Simulation summary

r2SCAN predicts that the P_i defect in MgO (Fm-3m, cubic) (in the most stable geometry along its diffusion pathway) (remark: a rival form or path lies close; not checked against measurements) has a relaxation volume of the defect with charge +3, electron chemical potential at the VBM of 31.3 Å^3 and a relaxation volume in charge state +3 with the Fermi level at the conduction band minimum of 60.8 Å^3. PBEsol predicts that ScPtZn (Cmcm) (r2SCAN structure, axes a < c < b) has a specific Sharvin conductance, (001) plane of 0.563 ×10¹⁵ S/m², a specific Sharvin conductance, (100) plane of 0.673 ×10¹⁵ S/m², a specific Sharvin conductance, (010) plane of 0.463 ×10¹⁵ S/m², a specific Sharvin conductance, (110) plane of 0.652 ×10¹⁵ S/m², a specific Sharvin conductance, (101) plane of 0.623 ×10¹⁵ S/m² and a specific Sharvin conductance, (011) plane of 0.524 ×10¹⁵ S/m². r²SCAN+rVV10 in VASP predicts that SiCl4 adsorbed on fluorinated monoclinic ZrO2(001), with 7.5 bridging F per nm² (coverage 0.93 per nm², intact) (remark: not checked against measurements; at best metastable, as a reacted form is lower in r2SCAN+rVV10) has an E_slab+ads − E_slab − E_ads,free of -0.56 eV. HSE06 on r²SCAN geometries gives an O atom (bonded to 1 In and 3 Zn; 2.61 Å from the defect) at an O vacancy holding two H (charge +2; as one H on metal and a hydroxyl; the missing O was bonded to 2 In, 1 Ga and 1 Zn; nearest metals Ga at 1.9 Å, Zn at 2.1 Å, In at 2.3 Å, In at 2.5 Å and Zn at 3.3 Å) in amorphous InGaZnO4 quenched at 3 K/ps (remark: such values missed their lab check; a learned potential made the glass) a ¹⁷O quadrupolar coupling constant C_Q of -2.21 MHz.